## the reaction CCCC* → CCC* + C* on Si-terminated IrSi(011) (axes b < a < c)
r2SCAN+rVV10//rev-vdW-DF2 results
remark: the same calculation in rev-vdW-DF2 missed its lab check; the barrier may be too low, as DFT didn't follow the whole path
forward activation barrier from the adsorbed reactant: 1.90 eV

## surface dissociation step AlH(CH₃)₂Cl* + * → Al(CH₃)₂Cl* + H* on Al/Sc-terminated Al₃Sc(111)
r2SCAN+rVV10//rev-vdW-DF2 results
remark: the same calculation in rev-vdW-DF2 missed its lab check
forward activation barrier from the adsorbed reactant: 0.09 eV

## N-precovered Rh(111) (6.0 × 10¹⁴ N cm⁻²): N₂* → 2 N*, lateral cell area: 1.01 nm²
optB88-vdW//rev-vdW-DF2 results
remark: the same calculation in rev-vdW-DF2 missed its lab check on clean surfaces' barriers; the layer has a lower arrangement that the search missed
forward activation barrier from the adsorbed reactant: 3.15 eV
E_TS − E(gas-phase reactant): 2.58 eV
coverage-induced shift of the transition-state energy from its clean-surface value, both relative to the gas phase: 0.87 eV

## elementary step CH₂CH(C)O* + * → CHCH(C)O* + H* on Mo(111)
rev-vdW-DF2 results
remark: this method missed its lab check
forward activation barrier from the adsorbed reactant: 0.63 eV

## elementary step CH₃CHO* + * → CH₃CO* + H* on Ru(101̄5)
r2SCAN+rVV10//rev-vdW-DF2 results
remark: the same calculation in rev-vdW-DF2 missed its lab check
forward activation barrier from the adsorbed reactant: 0.16 eV
E_TS − E(gas-phase reactant): -1.90 eV

## the reaction CH3NCH* → CH2NCH* + H* on Ru/Si-terminated CsCl-type RuSi(110)
RPBE//rev-vdW-DF2 results
forward activation barrier from the adsorbed reactant: 1.67 eV

## the reaction CH2CH* → CH2C* + H* on Mo/Si-terminated tetragonal MoSi2(110)
rev-vdW-DF2 results
remark: this method missed its lab check
forward activation barrier from the adsorbed reactant: 0.53 eV

## elementary step BHF* + * → BH* + F* on W(110)
optB88-vdW//rev-vdW-DF2 results
remark: the same calculation in rev-vdW-DF2 missed its lab check
forward activation barrier from the adsorbed reactant: 1.06 eV

## IrH(CO)* → IrH* + CO* on Ir(111)
optB88-vdW//rev-vdW-DF2 results
remark: the same calculation in rev-vdW-DF2 missed its lab check
forward activation barrier from the adsorbed reactant: 0.41 eV

## H loss from CH₃NCH* to give CH₃NC* and H* on Si-terminated C49-TiSi₂(021) (a axis shortest, b axis longest)
optB88-vdW//rev-vdW-DF2 results
remark: the same calculation in rev-vdW-DF2 missed its lab check
forward activation barrier from the adsorbed reactant: 0.77 eV

## surface reaction SiH₃SiH₂SiH₂(a) → SiH₂SiH₂(a) + SiH₃(a) on ZrSi₂(021) terminated by Si (cell with c < a < b)
rev-vdW-DF2 results
remark: this method missed its lab check
forward activation barrier from the adsorbed reactant: 0.47 eV

## reaction Mo((CH3)3CN)* → Mo(CH3C(CH2)(CH3)N)* + H* on Si-terminated Mo3Si(110)
r2SCAN+rVV10//rev-vdW-DF2 results
remark: the same calculation in rev-vdW-DF2 missed its lab check; the barrier may be too low, as DFT didn't follow the whole path
forward activation barrier from the adsorbed reactant: 0.92 eV

## cyclo[C(CH₂CH₃)CH₂CH₂CH₂CH]* → cyclo[C(CH₂CH₃)CH₂CH₂CHCH]* + H* on Co(0001)
optB88-vdW//rev-vdW-DF2 results
remark: the same calculation in rev-vdW-DF2 missed its lab check
forward activation barrier from the adsorbed reactant: 0.44 eV
E_TS − E(gas-phase reactant): -0.63 eV

## AlClF* → AlF* + Cl* on the Al-terminated Al₃Ti(110) surface
r2SCAN+rVV10//rev-vdW-DF2 results
remark: the same calculation in rev-vdW-DF2 missed its lab check
forward activation barrier from the adsorbed reactant: 0.55 eV

## RuO₄* → RuO₃* + O* on the Al-terminated RuAl(100) surface
optB88-vdW//rev-vdW-DF2 results
remark: the same calculation in rev-vdW-DF2 missed its lab check; the surface itself rearranges; the barrier may be too low, as DFT didn't follow the whole path
forward activation barrier from the adsorbed reactant: 0.76 eV

## the reaction Al(C2H5)3* → Al(C2H5)2* + C2H5* on Al/Ni-terminated NiAl(110) precovered with 4.3 CO per nm², 0.94 nm² cell
r2SCAN+rVV10//rev-vdW-DF2 results
remark: the same calculation in rev-vdW-DF2 missed its lab check on clean surfaces' barriers; it may split as it lands
forward activation barrier from the adsorbed reactant: 0.16 eV

## the reaction CH3CHCH* → CH3CCH* + H* on Si-terminated NbSi2(10-12)
rev-vdW-DF2 results
remark: this method missed its lab check
forward activation barrier from the adsorbed reactant: 0.69 eV

## decomposition Ti(C₂H₅)Cl₃* → Ti(C₂H₄)Cl₃* + H* over Al-terminated γ-TiAl(110)
RPBE//rev-vdW-DF2 results
remark: further bonds break past the saddle
forward activation barrier from the adsorbed reactant: 0.85 eV

## surface reaction Ta(HI)NI₃* → TaNI₃* + HI* on the N termination of ε-phase TaN(101̄1)
RPBE//rev-vdW-DF2 results
remark: the path may rise further; only an estimate, as no saddle converged
forward activation barrier from the adsorbed reactant: 0.00 eV

## surface dissociation step OSiO* + * → SiO* + O* on Al/Co-terminated CoAl(110)
RPBE//rev-vdW-DF2 results
forward activation barrier from the adsorbed reactant: 0.78 eV

## Hf(NH₃)I₃* → Hf(NH₂)(HI)I₂* on Hf/N-terminated HfN(100)
RPBE//rev-vdW-DF2 results
remark: the program warned about an electronic state
forward activation barrier from the adsorbed reactant: 1.52 eV

## CH₃C(CH₃)NCHC* → CH₃C(CH₂)NCHC* + H* on the Si-terminated CoSi₂(111) surface
optB88-vdW//rev-vdW-DF2 results
remark: the same calculation in rev-vdW-DF2 missed its lab check
forward activation barrier from the adsorbed reactant: 0.85 eV

## the reaction Ni(CH2CHCH2)(CH2CHCH)* → Ni(CH2CHCH2)* + CH2CHCH* on Ni/Si-terminated NiSi(111)
r2SCAN+rVV10//rev-vdW-DF2 results
remark: the same calculation in rev-vdW-DF2 missed its lab check
forward activation barrier from the adsorbed reactant: 0.02 eV